Formula; Space group; Functional; Remark; Energy of mixing from Nb2FeZn and Zr2FeZn in the P4/mmm structure [meV/atom]
Fe3 Nb2 Zn3 Zr4; C2/m; PBEsol; doubtful: the cell and its end members may not have kept one structure; 20.45